| Compound | Symmetry | Theory | Remark | Electron effective mass m* [m_0] |
|---|---|---|---|---|
| Rb2TeSeS4 | P1 | r²SCAN | - | 0.82 |
| InAlGaP2As | C2 | r²SCAN+SOC | doubtful | 0.22 |